Relaxed structures from a DFT study of an O vacancy near the interface of orthorhombic Hf0.5Zr0.5O2(100) on amorphous SiO2

They can include metastable forms and reference structures, such as a clean host or a free molecule. Learned potentials proposed many of the starting structures, and made any amorphous part.

A reaction's end (H2Hf25O173Si37Zr25, charge +2), relaxed in r2SCAN:
262
Lattice="11.3069 0 0 0.0483 11.343 0 0 0 25.8547" pbc="T T T"
O 11.176 10.287 0.024
O 6.729 1.073 0.154
O 2.857 6.016 0.151
O 4.932 7.662 0.203
O 7.252 8.836 0.243
O 9.3 1.892 0.291
O 0.323 6.773 0.309
O 4.854 4.102 0.425
O 2.439 10.925 0.36
Zr 2.431 1.846 0.926
Zr 9.111 4.12 0.933
Hf 1.08 4.967 0.909
Hf 3.546 9.294 1.017
Zr 11.293 8.61 1.156
Zr 6.832 10.693 1.245
Zr 4.637 5.854 1.259
Hf 10.467 0.615 1.42
Hf 5.916 2.772 1.36
Hf 8.228 7.398 1.382
O 8.799 10.733 1.734
O 4.259 1.578 1.766
O 10.918 3.689 1.823
O 6.586 6.192 1.857
O 1.857 8.445 1.876
O 7.699 3.32 2.438
O 2.04 3.416 2.445
O 5.33 10.086 2.391
O 0.941 1.093 2.453
O 9.92 7.925 2.542
O 8.899 5.609 2.578
O 4.168 7.92 2.636
O 6.496 1.022 2.748
O 3.245 5.586 2.67
O 11.046 10.232 2.674
O 0.718 6.119 2.938
O 5.306 3.989 3.041
O 7.494 8.664 2.964
O 3.016 10.721 3.024
O 9.795 1.615 3.116
Zr 4.601 0.502 3.591
Zr 0.274 2.855 3.597
Zr 7.062 5.107 3.635
Zr 2.429 7.326 3.586
Zr 9.273 9.697 3.69
Hf 5.654 8.588 3.932
Hf 7.958 1.817 4.012
Hf 3.443 4.073 4.009
Hf 10.313 6.301 3.987
Hf 1.262 10.886 3.955
O 3.5 1.978 4.456
O 10.342 4.242 4.521
O 5.821 6.521 4.479
O 1.26 8.793 4.499
O 8.104 11.1 4.524
O 0.523 1.281 5.027
O 9.589 8.092 5.047
O 5.081 10.335 5.012
O 7.308 3.558 5.082
O 2.765 5.813 5.13
O 1.69 3.555 5.246
O 8.472 5.832 5.212
O 3.95 8.084 5.249
O 10.72 10.386 5.261
O 6.204 1.3 5.362
O 0.185 6.52 5.725
O 6.976 8.803 5.665
O 2.478 11.076 5.721
O 9.18 2.02 5.777
O 4.689 4.242 5.76
Zr 0.095 8.633 6.241
Zr 2.33 1.792 6.259
Zr 9.119 4.089 6.278
Zr 4.589 6.344 6.258
Zr 6.878 10.873 6.265
Hf 10.393 0.631 6.575
Hf 1.369 5.144 6.633
Hf 8.152 7.426 6.564
Hf 3.664 9.67 6.576
Hf 5.877 2.867 6.672
O 6.439 6.238 7.138
O 1.943 8.542 7.136
O 4.154 1.745 7.188
O 10.963 3.976 7.179
O 8.705 10.843 7.175
O 0.837 1.145 7.599
O 9.921 7.957 7.642
O 5.41 10.224 7.624
O 3.153 5.651 7.713
O 7.633 3.435 7.759
O 8.803 5.692 7.835
O 11.08 10.227 7.821
O 4.293 7.969 7.859
O 6.537 1.158 8.023
O 2.002 3.406 7.959
O 7.55 8.568 8.31
O 0.781 6.266 8.374
O 3.085 10.817 8.388
O 9.795 1.744 8.464
O 5.246 3.961 8.542
Zr 0.169 2.898 8.949
Zr 6.96 5.231 8.901
Zr 2.514 7.461 8.873
Zr 9.261 9.747 8.865
Zr 4.74 0.62 8.952
Hf 1.231 10.879 9.124
Hf 10.223 6.43 9.162
Hf 5.731 8.706 9.224
Hf 7.967 1.903 9.346
Hf 3.375 4.084 9.277
O 5.659 6.564 9.731
O 1.286 8.841 9.69
O 10.302 4.354 9.841
O 3.586 2.037 9.95
O 8.344 11.264 9.975
O 0.733 1.265 10.123
O 9.641 8.173 10.239
O 5.274 10.449 10.198
O 2.81 5.853 10.324
O 8.413 5.98 10.404
O 10.784 10.418 10.367
O 7.259 3.682 10.471
O 3.926 8.288 10.539
O 6.278 1.355 10.699
O 1.673 3.606 10.686
O 7.069 8.913 10.892
O 11.33 6.572 11.005
O 9.149 2.219 11.215
O 2.461 11.009 11.257
Zr 2.291 1.681 11.524
O 4.586 4.216 11.452
Zr 9.053 4.301 11.519
Zr 4.466 6.587 11.484
Zr 0.159 8.687 11.457
Hf 10.069 0.433 11.683
Zr 6.846 10.818 11.691
Hf 8.296 7.573 11.836
Hf 1.252 5.351 11.894
Hf 6.072 2.829 12.051
H 3.933 4.242 12.176
O 6.387 6.504 12.178
O 1.882 8.219 12.271
Hf 3.369 9.546 12.369
O 10.897 4.048 12.52
O 0.359 1.524 12.602
O 8.568 11.031 12.574
O 4.053 1.71 12.8
O 9.92 8.22 12.899
O 11.045 10.351 12.947
O 3.089 5.804 12.972
O 8.773 5.843 13.007
O 5.099 10.636 13.027
O 4.65 7.918 13.197
O 6.45 1.327 13.345
O 7.351 3.899 13.263
Si 0.264 2.898 13.426
O 1.879 3.347 13.398
O 7.301 8.473 13.468
Si 6.147 7.393 13.58
O 0.784 6.026 13.74
Si 4.996 0.743 13.781
Si 10.356 9.328 14.038
H 4.288 3.738 14.113
Si 7.78 5.224 14.168
O 2.663 10.008 14.164
Si 2.231 6.239 14.388
O 6.506 6.184 14.631
Si 2.942 3.628 14.687
O 10.936 2.677 14.839
O 0.328 8.759 14.831
O 9.217 9.648 15.135
O 2.597 7.581 15.171
Si 1.881 9.045 15.199
O 4.733 0.81 15.378
O 2.57 5.007 15.403
O 8.65 5.015 15.498
O 2.732 2.35 15.633
O 0.288 0.306 15.964
Si 10.966 1.771 16.19
Si 4.054 1.861 16.447
O 9.489 7.385 16.42
O 9.417 1.579 16.582
O 4.941 3.233 16.582
Si 9.2 8.975 16.637
Si 9.375 5.805 16.735
O 1.797 9.642 16.709
O 10.769 5.04 17.036
Si 0.522 10.539 17.163
O 0.462 2.648 17.281
O 7.413 3.095 17.278
O 7.773 9.17 17.427
O 10.45 9.69 17.402
Si 8.613 2.192 17.844
Si 5.985 3.637 17.774
O 3.703 1.349 17.932
Si 11.021 3.83 18.106
O 8.598 5.606 18.116
O 6.06 5.209 18.162
O 0.786 0.039 18.504
O 8.001 0.97 18.684
O 9.657 3.126 18.67
Si 7.055 8.939 18.903
Si 7.31 5.842 19.031
O 5.542 2.785 19.066
O 5.438 9.074 19.175
O 0.614 4.327 19.32
O 7.305 7.412 19.325
Si 4.271 1.847 19.398
O 1.226 6.908 19.667
O 7.764 9.983 19.909
Si 8.408 0.092 19.977
Si 0.282 10.974 19.973
O 0.529 9.396 20.053
O 10.035 11.284 20.06
O 4.782 0.558 20.191
Si 1.118 5.439 20.349
O 3.279 2.651 20.407
O 7.447 5.06 20.429
O 3.054 8.72 20.383
Si 1.513 8.242 20.549
Si 4.657 8.788 20.595
O 2.588 5.097 20.893
O 0.96 0.454 21.136
O 5.043 4.401 21.186
O 7.955 0.904 21.27
O 5.169 7.432 21.328
Si 3.539 3.926 21.417
O 0.148 5.523 21.649
Si 6.547 4.618 21.696
O 5.02 9.911 21.712
Si 4.693 0.145 21.761
O 1.047 7.945 22.08
O 7.145 3.247 22.277
O 3.249 0.436 22.362
Si 1.677 0.662 22.549
Si 7.215 1.655 22.452
O 5.753 0.994 22.636
O 6.475 5.768 22.839
Si 0.428 6.625 22.808
Si 5.447 7.021 22.872
O 3.358 3.698 23.02
O 1.381 2.14 23.147
O 4.069 6.692 23.643
O 10.379 6.777 23.67
O 6.165 8.22 23.725
O 1.22 10.926 23.662
O 8.113 1.42 23.787
O 1.586 6.208 23.849
Si 2.5 2.859 24.109
Si 2.8 6.945 24.642
O 3.308 1.745 24.948
O 2.628 8.474 25.155
Si 5.877 8.682 25.223
Si 1.132 11.112 25.244
Si 7.926 1.913 25.281
Si 10.176 6.445 25.252
O 1.866 3.589 25.473
O 10.673 4.791 25.506
O 5.205 10.108 25.613
O 7.426 3.412 25.653
O 0.591 1.237 25.781
O 8.631 5.9 25.812
O 9.674 7.994 25.845

A reaction's end (H2Hf25O173Si37Zr25, charge +2), relaxed in r2SCAN:
262
Lattice="11.3069 0 0 0.0483 11.343 0 0 0 25.8547" pbc="T T T"
O 11.178 10.266 0.022
O 2.867 5.997 0.113
O 6.736 1.063 0.168
O 4.948 7.644 0.19
O 7.266 8.827 0.235
O 9.306 1.898 0.319
O 0.35 6.77 0.279
O 2.442 10.904 0.347
O 4.848 4.083 0.423
Zr 2.424 1.827 0.936
Zr 9.122 4.115 0.948
Hf 1.093 4.973 0.934
Hf 3.552 9.271 0.993
Zr 11.294 8.59 1.156
Zr 4.636 5.839 1.251
Zr 6.832 10.674 1.25
Hf 10.469 0.598 1.424
Hf 5.911 2.762 1.371
Hf 8.229 7.378 1.371
O 8.799 10.725 1.736
O 4.253 1.565 1.77
O 10.932 3.685 1.833
O 6.591 6.168 1.841
O 1.866 8.429 1.857
O 7.698 3.303 2.444
O 5.32 10.068 2.383
O 0.94 1.07 2.451
O 2.042 3.383 2.469
O 9.915 7.908 2.533
O 3.217 5.562 2.641
O 8.904 5.595 2.573
O 4.173 7.892 2.617
O 11.045 10.213 2.674
O 6.488 1.002 2.76
O 0.715 6.12 2.918
O 7.489 8.658 2.946
O 5.298 3.985 3.034
O 3.012 10.709 3.025
O 9.799 1.602 3.115
Zr 4.591 0.482 3.593
Zr 0.273 2.833 3.606
Zr 7.064 5.09 3.632
Zr 2.436 7.316 3.578
Zr 9.272 9.68 3.686
Hf 5.652 8.572 3.921
Hf 7.958 1.799 4.014
Hf 3.441 4.055 4.005
Hf 10.32 6.285 3.988
Hf 1.258 10.868 3.958
O 3.52 1.964 4.475
O 10.356 4.231 4.514
O 5.817 6.51 4.458
O 1.259 8.776 4.487
O 8.113 11.082 4.531
O 0.527 1.261 5.029
O 9.597 8.07 5.033
O 5.082 10.319 5.018
O 7.306 3.539 5.066
O 2.771 5.796 5.117
O 8.477 5.81 5.193
O 3.943 8.073 5.232
O 1.704 3.531 5.267
O 10.719 10.365 5.265
O 6.217 1.274 5.388
O 6.984 8.793 5.637
O 0.203 6.5 5.72
O 2.483 11.062 5.717
O 9.195 2.007 5.755
O 4.691 4.228 5.751
Zr 4.583 6.329 6.247
Zr 0.105 8.614 6.241
Zr 2.337 1.772 6.278
Zr 9.124 4.067 6.268
Zr 6.878 10.846 6.265
Hf 8.161 7.411 6.537
Hf 10.393 0.617 6.577
Hf 1.393 5.122 6.647
Hf 3.669 9.662 6.576
Hf 5.862 2.853 6.677
O 6.447 6.22 7.09
O 1.953 8.544 7.133
O 4.147 1.719 7.224
O 10.98 3.968 7.165
O 8.687 10.855 7.202
O 0.838 1.126 7.597
O 9.92 7.947 7.619
O 7.625 3.422 7.709
O 3.173 5.642 7.725
O 5.418 10.212 7.657
O 8.823 5.677 7.808
O 4.308 7.958 7.83
O 11.051 10.209 7.823
O 2.013 3.399 8.031
O 6.513 1.149 8.082
O 7.541 8.536 8.255
O 9.78 1.773 8.415
O 0.804 6.269 8.354
O 3.083 10.804 8.38
O 5.248 3.947 8.509
Zr 6.964 5.238 8.845
Zr 0.162 2.894 8.94
Zr 2.542 7.433 8.868
Zr 9.232 9.729 8.871
Zr 4.726 0.594 8.992
Hf 10.262 6.427 9.124
Hf 1.218 10.84 9.122
Hf 5.722 8.684 9.214
Hf 7.973 1.905 9.339
Hf 3.432 4.051 9.384
O 5.673 6.566 9.695
O 1.264 8.788 9.661
O 10.356 4.396 9.813
O 3.607 1.998 10.039
O 8.417 11.3 10.029
O 0.628 1.232 10.1
O 9.707 8.148 10.203
O 7.355 3.711 10.346
O 5.21 10.405 10.284
O 2.771 5.84 10.353
O 8.423 6.015 10.351
O 10.766 10.382 10.375
O 3.932 8.214 10.513
O 7.222 8.988 10.724
O 6.311 1.367 10.819
O 1.663 3.574 10.8
O 0.051 6.564 11.028
O 9.211 2.296 11.148
O 2.35 10.906 11.114
O 4.664 4.29 11.3
Zr 2.162 1.593 11.508
Zr 9.084 4.36 11.458
Zr 4.479 6.473 11.486
Zr 0.201 8.697 11.45
Hf 9.991 0.465 11.633
Hf 8.354 7.61 11.734
Zr 6.845 10.741 11.739
Hf 6.083 3.059 11.914
Hf 1.273 5.345 11.933
O 6.441 6.626 12.115
O 1.929 8.252 12.27
Hf 3.416 9.578 12.271
O 10.839 4.125 12.549
O 0.262 1.587 12.578
O 8.384 0.019 12.663
O 9.907 8.299 12.865
O 10.968 10.445 12.94
O 8.847 5.963 12.956
O 5.14 10.819 13.039
O 3.134 5.794 13.076
O 4.653 7.973 13.14
O 3.255 1.336 13.157
O 7.414 4.044 13.153
O 7.236 8.742 13.251
Si 0.069 2.909 13.445
O 5.669 1.999 13.526
Si 6.183 7.564 13.475
O 1.623 3.456 13.679
O 0.807 6.1 13.774
Si 4.623 0.817 13.865
H 3.928 4.16 13.893
Si 10.35 9.391 14.019
Si 7.835 5.356 14.088
O 2.718 10.03 14.092
H 4.218 3.508 14.224
Si 2.249 6.33 14.41
O 6.625 6.405 14.555
O 10.603 2.604 14.782
O 0.348 8.833 14.779
Si 2.522 3.665 14.985
Si 1.906 9.128 15.147
O 9.198 9.669 15.118
O 2.621 7.66 15.195
O 8.642 5.065 15.443
O 4.548 0.713 15.504
O 2.566 5.13 15.539
O 2.646 2.375 15.846
O 0.203 0.337 15.923
Si 10.79 1.754 16.159
O 9.465 7.423 16.406
Si 4.017 1.816 16.563
O 4.903 3.198 16.597
Si 9.187 9.012 16.626
O 1.806 9.748 16.649
O 9.308 1.483 16.699
Si 9.338 5.846 16.702
O 10.738 5.099 17.021
O 0.344 2.707 17.147
Si 0.503 10.588 17.128
O 7.376 3.112 17.317
O 7.762 9.212 17.419
O 10.453 9.707 17.38
Si 5.94 3.654 17.784
Si 8.551 2.207 17.929
O 3.677 1.343 18.054
Si 10.976 3.869 18.068
O 6.001 5.237 18.124
O 8.539 5.612 18.062
O 0.766 0.098 18.466
O 9.636 3.164 18.675
O 7.92 1.049 18.837
Si 7.049 8.958 18.896
Si 7.264 5.854 18.992
O 5.497 2.845 19.099
O 5.438 9.111 19.19
O 0.629 4.34 19.253
O 7.28 7.42 19.287
Si 4.278 1.866 19.492
O 1.241 6.917 19.637
O 7.794 9.964 19.909
Si 0.294 11 19.942
Si 8.409 0.079 20.036
O 0.567 9.423 19.986
O 10.043 11.305 20.028
O 4.861 0.603 20.271
Si 1.116 5.445 20.311
O 7.405 5.05 20.377
O 3.064 8.716 20.406
O 3.265 2.639 20.494
Si 1.513 8.254 20.525
Si 4.668 8.796 20.613
O 2.576 5.094 20.876
O 0.975 0.456 21.122
O 5.021 4.412 21.228
O 5.2 7.434 21.32
O 7.982 0.782 21.394
Si 3.517 3.945 21.465
O 0.136 5.531 21.603
Si 6.547 4.601 21.674
O 5.031 9.909 21.739
Si 4.714 0.143 21.825
O 0.992 7.965 22.038
O 7.152 3.21 22.202
O 3.25 0.419 22.378
Si 1.677 0.659 22.549
Si 7.225 1.633 22.494
O 5.762 0.982 22.726
O 6.517 5.755 22.816
Si 0.418 6.627 22.775
Si 5.479 7.005 22.862
O 1.382 2.137 23.145
O 3.324 3.738 23.064
O 4.097 6.669 23.621
O 10.381 6.747 23.657
O 6.193 8.201 23.719
O 1.205 10.922 23.654
O 8.14 1.462 23.819
O 1.604 6.223 23.787
Si 2.483 2.856 24.132
Si 2.818 6.929 24.61
O 3.297 1.734 24.95
O 2.657 8.459 25.123
Si 10.188 6.428 25.245
Si 5.894 8.667 25.215
Si 1.128 11.096 25.24
Si 7.931 1.919 25.317
O 1.854 3.571 25.502
O 10.687 4.784 25.52
O 5.218 10.093 25.601
O 7.421 3.413 25.679
O 0.587 1.218 25.78
O 8.64 5.883 25.802
O 9.684 7.973 25.837

A reaction's end (H2Hf25O173Si37Zr25, charge +2), relaxed in r2SCAN:
262
Lattice="11.3069 0 0 0.0483 11.343 0 0 0 25.8547" pbc="T T T"
O 11.174 10.293 0.022
O 6.733 1.079 0.14
O 2.86 6.019 0.152
O 4.934 7.667 0.209
O 7.255 8.846 0.246
O 9.305 1.898 0.29
O 0.328 6.783 0.304
O 4.868 4.117 0.401
O 2.438 10.928 0.354
Zr 2.429 1.848 0.932
Zr 9.113 4.127 0.926
Hf 1.082 4.976 0.91
Hf 3.549 9.302 1.018
Zr 11.293 8.617 1.156
Zr 6.833 10.705 1.242
Hf 5.918 2.782 1.342
Zr 4.641 5.854 1.263
Hf 10.469 0.62 1.418
Hf 8.231 7.406 1.38
O 8.799 10.741 1.733
O 4.261 1.594 1.764
O 10.919 3.698 1.817
O 6.59 6.204 1.847
O 1.858 8.455 1.872
O 0.941 1.099 2.448
O 7.695 3.331 2.42
O 2.039 3.422 2.439
O 5.331 10.096 2.388
O 9.92 7.934 2.539
O 8.9 5.618 2.571
O 4.165 7.933 2.639
O 6.499 1.03 2.733
O 3.236 5.597 2.665
O 11.047 10.24 2.673
O 0.715 6.131 2.929
O 5.3 4.012 3.014
O 7.493 8.671 2.966
O 3.018 10.736 3.019
O 9.795 1.626 3.106
Zr 4.607 0.516 3.59
Zr 0.274 2.864 3.592
Zr 7.059 5.123 3.625
Zr 2.427 7.336 3.584
Zr 9.271 9.708 3.69
Hf 5.653 8.6 3.933
Hf 7.958 1.827 3.997
Hf 3.44 4.083 4.002
Hf 10.313 6.311 3.983
Hf 1.265 10.893 3.955
O 3.501 1.99 4.453
O 10.339 4.252 4.507
O 5.816 6.536 4.465
O 1.261 8.802 4.499
O 8.105 11.113 4.524
O 0.521 1.29 5.017
O 9.588 8.101 5.043
O 5.076 10.346 5.015
O 7.308 3.568 5.058
O 2.763 5.825 5.127
O 1.688 3.567 5.236
O 8.469 5.846 5.202
O 6.189 1.31 5.333
O 3.946 8.097 5.255
O 10.719 10.389 5.259
O 4.691 4.259 5.734
O 0.187 6.526 5.719
O 6.973 8.822 5.667
O 2.477 11.086 5.718
O 9.179 2.03 5.759
Zr 0.095 8.636 6.239
Zr 2.323 1.807 6.26
Zr 9.123 4.1 6.261
Zr 4.577 6.357 6.255
Zr 6.865 10.895 6.261
Hf 10.386 0.64 6.566
Hf 5.874 2.884 6.646
Hf 1.382 5.151 6.639
Hf 8.148 7.444 6.554
Hf 3.661 9.685 6.585
O 6.438 6.257 7.105
O 4.152 1.75 7.189
O 10.973 3.983 7.16
O 1.935 8.57 7.15
O 8.691 10.852 7.181
O 0.83 1.147 7.58
O 9.905 7.979 7.64
O 5.406 10.24 7.638
O 7.637 3.447 7.714
O 3.16 5.665 7.717
O 8.805 5.707 7.814
O 11.061 10.229 7.815
O 4.285 7.989 7.869
O 6.547 1.159 7.983
O 2.026 3.403 7.952
O 7.529 8.568 8.332
O 9.796 1.748 8.432
O 0.772 6.286 8.358
O 3.073 10.835 8.39
O 5.253 3.96 8.476
Zr 4.743 0.645 8.936
Zr 0.186 2.914 8.919
Zr 6.958 5.263 8.857
Zr 2.516 7.455 8.881
Zr 9.241 9.757 8.864
Hf 1.215 10.843 9.107
Hf 10.217 6.449 9.152
Hf 7.977 1.924 9.298
Hf 3.423 4.069 9.329
Hf 5.709 8.711 9.256
O 5.668 6.584 9.705
O 1.264 8.826 9.701
O 10.298 4.376 9.797
O 3.572 2.005 10.026
O 8.337 11.289 10.013
O 0.716 1.239 10.08
O 9.622 8.187 10.24
O 5.198 10.468 10.214
O 2.758 5.838 10.305
O 7.32 3.719 10.369
O 8.4 6.015 10.381
O 10.751 10.424 10.369
O 6.238 1.432 10.626
O 1.586 3.588 10.618
O 3.908 8.222 10.575
O 7.033 8.984 10.933
O 11.303 6.56 11.011
O 9.138 2.244 11.163
O 4.624 4.25 11.239
O 2.41 10.96 11.292
Zr 2.156 1.627 11.479
Zr 9.07 4.338 11.475
Zr 4.468 6.44 11.479
Zr 0.119 8.693 11.457
Hf 9.924 0.418 11.673
Zr 6.73 10.924 11.676
Hf 1.243 5.309 11.847
Hf 8.256 7.595 11.826
Hf 6.067 3.057 11.883
O 6.393 6.47 12.165
O 1.812 8.195 12.309
Hf 3.345 9.458 12.367
O 10.846 4.043 12.502
O 0.225 1.506 12.568
O 8.404 11.168 12.644
O 3.054 5.778 12.945
O 9.884 8.212 12.895
O 8.79 5.869 12.989
O 10.943 10.359 12.954
O 4.996 10.687 13.04
O 6.075 1.523 13.219
O 1.808 3.32 13.247
O 7.409 3.907 13.192
O 4.626 7.839 13.208
O 3.497 1.613 13.307
Si 0.194 2.88 13.385
O 7.277 8.423 13.499
Si 6.129 7.34 13.581
O 0.756 5.906 13.753
Si 4.823 0.743 13.868
H 4.405 3.726 13.951
Si 10.325 9.304 14.044
Si 7.814 5.218 14.138
O 2.703 9.843 14.222
Si 3.101 3.129 14.276
Si 2.215 6.146 14.324
O 6.504 6.118 14.617
O 0.301 8.719 14.819
O 11.011 2.684 14.856
O 9.193 9.623 15.147
O 2.695 4.766 15.199
Si 1.855 8.924 15.232
O 2.505 7.407 15.259
O 4.786 0.788 15.494
O 8.679 4.999 15.477
O 2.77 2.343 15.653
O 0.325 0.29 15.973
H 2.371 4.629 16.099
Si 11.017 1.762 16.195
O 9.497 7.365 16.439
Si 4.067 1.864 16.516
O 9.462 1.591 16.573
O 4.947 3.237 16.647
Si 9.189 8.954 16.646
Si 9.387 5.782 16.73
O 1.758 9.551 16.732
O 10.79 5.02 17.04
Si 0.518 10.508 17.167
O 0.503 2.649 17.293
O 7.436 3.065 17.305
O 7.766 9.146 17.437
O 10.43 9.688 17.407
Si 8.648 2.164 17.846
Si 6.015 3.609 17.821
O 3.674 1.374 17.995
Si 11.035 3.813 18.123
O 8.614 5.567 18.113
O 6.084 5.181 18.208
O 0.779 0.026 18.498
O 8.065 0.918 18.668
O 9.684 3.098 18.688
Si 7.078 8.916 18.923
O 5.581 2.746 19.111
Si 7.346 5.82 19.054
O 5.464 9.05 19.198
O 0.644 4.327 19.319
O 7.345 7.39 19.34
Si 4.289 1.837 19.451
O 1.255 6.897 19.669
O 7.799 9.958 19.922
Si 8.441 0.068 19.99
O 0.563 9.386 20.042
Si 0.311 10.964 19.982
O 10.066 11.268 20.125
O 4.781 0.529 20.22
Si 1.139 5.434 20.363
O 3.081 8.705 20.399
O 3.309 2.649 20.461
O 7.49 5.046 20.457
Si 1.539 8.233 20.553
Si 4.684 8.768 20.617
O 2.609 5.094 20.905
O 1.023 0.448 21.121
O 7.948 0.908 21.25
O 5.069 4.414 21.199
O 5.195 7.409 21.342
Si 3.568 3.938 21.451
Si 6.574 4.613 21.719
O 0.16 5.52 21.652
O 5.05 9.887 21.735
Si 4.712 0.119 21.792
O 1.056 7.942 22.077
O 7.154 3.234 22.296
O 3.274 0.401 22.406
Si 7.232 1.641 22.458
Si 1.703 0.659 22.555
O 5.774 0.976 22.655
Si 0.437 6.625 22.812
O 6.502 5.76 22.863
Si 5.467 7.009 22.891
O 1.418 2.146 23.134
O 3.386 3.719 23.051
O 4.082 6.684 23.65
O 10.386 6.782 23.666
O 6.179 8.213 23.736
O 1.207 10.935 23.659
O 8.141 1.404 23.783
O 1.597 6.209 23.846
Si 2.518 2.865 24.121
Si 2.81 6.946 24.645
O 3.32 1.748 24.957
O 2.637 8.477 25.149
Si 5.88 8.685 25.23
Si 1.128 11.117 25.243
Si 7.938 1.914 25.273
Si 10.179 6.453 25.25
O 1.869 3.591 25.477
O 10.677 4.8 25.5
O 7.437 3.415 25.631
O 5.206 10.113 25.609
O 0.592 1.243 25.776
O 8.634 5.908 25.806
O 9.677 8.001 25.841
